First-principles data

At the r²SCAN level, LaAu₃In₄ (#123) shows a lattice constant a of 4.542 Å and a length of lattice vector c of 9.244 Å.
At the r²SCAN level, a Cr dopant on a Nb site (CrNb) in Nb₂Cu₃Si (#194) (substituted fraction x = 1/12) shows a lattice constant a of 4.877 Å, a length of lattice vector c of 7.835 Å, a ⟨dNN⟩ (dopant site, 16-fold coordination) of 2.867 Å and a ΔV_atom/V_atom of -0.556 %.
According to r²SCAN, a Pt dopant on a Pd site (PtPd) (site 2 of 2) in NaPd₃Ge₂ (#74) (substituted fraction x = 1/18) has a lattice constant a of 7.281 Å, a lattice parameter b of 10.02 Å, a length of lattice vector c of 5.815 Å, a ⟨dNN⟩ (dopant site, 4-fold coordination) of 2.512 Å and a ΔV_atom/V_atom of 0.154 %.
According to r²SCAN, a Mn dopant on a Cr site (MnCr) (9-fold site) in Cr₂As (#129) (substituted fraction x = 1/16) (remark: doubtful) has a lattice constant a of 3.838 Å, a length of lattice vector c of 6.334 Å, a ⟨dNN⟩ (dopant site, 9-fold coordination) of 2.734 Å and a ΔV_atom/V_atom of 0.470 %.
At the GGA-PBEsol level, ordered Cs₀.₅Na₀.₅MgBi (#99) shows a lattice constant a of 4.791 Å, a length of lattice vector c of 9.202 Å, a ρ of 4.895 g/cm^3, a ⟨dNN⟩ of 3.181 Å and a mean Cs–neighbor distance (9 nearest neighbors) of 3.988 Å.
At the r²SCAN level, Zn substituting for Mg (10-fold site) in Mg12Sc (I4/mmm) (2.08% Zn) shows a lattice constant a of 10.13 Å, a length of lattice vector c of 5.789 Å, a ⟨dNN⟩ (dopant site, 10-fold coordination) of 2.918 Å and a ΔV_atom/V_atom of -1.110 %.
According to r²SCAN, Ba₃CuIn (#12) has a lattice constant a of 19.75 Å, a lattice parameter b of 4.377 Å, a length of lattice vector c of 9.958 Å, a ρ of 4.559 g/cm^3, a ⟨dNN⟩ of 3.239 Å and a ∠(a, c) of the conventional cell of 92.33 °.
According to r²SCAN, Mg4La2PtCu (Amm2) has a lattice constant a of 8.225 Å, a lattice parameter b of 4.401 Å and a length of lattice vector c of 10.36 Å.